LDA predicts that rhombohedral Nb3Mo3Co7 in R3m (uniaxial [0001] strain of +2%) has a calculated electronic band gap of 0.00 eV.
r²SCAN+D3(BJ) gives tetragonal ordered AlP0.5Sb0.5 in P4/mmm a calculated electronic band gap of 0.00 eV.
HSE06@PBE gives tetragonal AgLiZnS2 in I-4m2 a calculated electronic band gap of 1.66 eV.
GW (G₀W₀@PBE) predicts that RbAlO2 in Fd-3m (+2.4% biaxial strain in the (001) plane) has a calculated electronic band gap of 5.55 eV.